DFT results

- Au₄Mg₃Ca [P4/mmm, tetragonal]: HSE N(E) within ~0.2 eV of E_F 0.258 states/eV per atom
- Mg₃BeTe₄ [Cm, monoclinic]: SevenNet-l3i5 (machine-learned potential) E_f -0.72 eV atom⁻¹
- Zr₂TaSi₃C₆ [P3m1, trigonal]: PET-MAD-S 1.6 (machine-learned potential) E_f -0.11 eV atom⁻¹
- SnCuPdSc [F4̄3m, cubic]: LDA computed band gap E_g 0.00 eV
- ordered LiIn₀.₅Ga₀.₅Se₂ [I4̄, tetragonal], +3% axial strain in the [001] direction: r2SCAN+D3(BJ) (remark: without LO-TO splitting) maximum zone-center phonon frequency (no LO-TO splitting) 374 cm⁻¹
- In2Ga2P2SbAs [P2]: revPBE0 formation energy referenced to the P2221 phases of InGaPAs and InGaPSb 10.26 meV/atom
- Zn₂Au₂YSr [P3̄m1, trigonal]: GGA-PBEsol room-temperature resistivity 25.8 uOhm cm
- ZnPd₂Ta₃ [P4mm, tetragonal]: PBEsol+SOC computed band gap E_g 0.00 eV
- SnZnTi₆ [Pm3̄, cubic]: HSEsol N(E) within ~0.2 eV of E_F 0.735 states/eV per atom, Hill-averaged shear modulus G_H 71.91 GPa, Young's modulus (Voigt–Reuss–Hill average) 182.1 GPa, elastic modulus C11 232.8 GPa, elastic modulus C12 78.13 GPa, elastic modulus C44 68.51 GPa
- AlSc₂Mg [Fm3̄m, cubic]: CHGNet 0.3.0 (machine-learned potential) cell volume per atom 21.1 Å^3/atom
- Lu₃MgO [Pmmm, orthorhombic]: GGA-PBEsol N(E) within ~0.2 eV of E_F 0.736 states/eV per atom, Hill-averaged shear modulus G_H 39.59 GPa, Young's modulus (Voigt–Reuss–Hill average) 99.60 GPa, Drude ħω_p (rms average over x, y and z) 3.778 eV, direction-averaged ρλ 14.66 10⁻¹⁶ Ω m², VRH Poisson's ratio 0.258
- Hg2Zn4S5Se [R3m], +2% biaxial strain in the (0001) plane, other dimensions held: Stillinger-Weber (force field) lowest zone-centre optic mode frequency (negative when imaginary) 29.55 cm⁻¹
- Al₅Mo [R3̄c, rhombohedral]: GGA-PBEsol N(E) within ~0.4 eV of E_F 0.273 states/eV per atom
- RuCaSrBaO₆ [I4̄, tetragonal]: GGA-PBEsol (remark: doubtful: the cell and its end members may not have kept one structure) formation energy referenced to the I4/m phases of Ba₂CaRuO₆ and Sr₂CaRuO₆ 6.320 meV/atom
- AgCo2BO4 [I-42m]: PET-OMat-S (machine-learned potential) (remark: not the ground state) K_0 143 GPa
- VNi5 [C2/m], +0.5% uniaxial strain along [001]: r²SCAN N(E) within ~0.2 eV of E_F 0.996 states/eV per atom